DFT results

monoclinic Cu3Ag3Sn2Bi2 (Pm) was studied in r²SCAN, where its average distance from the Bi site to the atoms in its nearest-neighbour shell equals 2.990 Å.
monoclinic LiBiS (P21/m) was studied in rev-vdW-DF2, where its average distance from the Bi site to the atoms in its nearest-neighbour shell equals 2.571 Å.
Within r²SCAN, monoclinic FePtBi6 (C2/m) is found to have an average distance from the Bi site to the atoms in its nearest-neighbour shell of 2.895 Å.
monoclinic Bi2AsSe2 (C2/m) was studied in r2SCAN+D3(BJ), where its average distance from the Bi site to the atoms in its nearest-neighbour shell equals 2.863 Å.
monoclinic C10H4Bi2S2 (P21/c) was studied in r2SCAN+D3(BJ), where its average distance from the Bi site to the atoms in its nearest-neighbour shell equals 2.168 Å.
Within HSE06+D3, monoclinic Bi2Se3S (Cm) (remark: doubtful: the result may have an error that comes from the set-up or the analysis) is found to have an average distance from the Bi site to the atoms in its nearest-neighbour shell of 2.811 Å.
Within HSE, monoclinic Sr2Bi2O2Se3 (C2/m) is found to have an average distance from the Bi site to the atoms in its nearest-neighbour shell of 2.077 Å.
Within r²SCAN, PdAuAg2Bi6 (P2) is found to have an average distance from the Bi site to the atoms in its nearest-neighbour shell of 3.197 Å.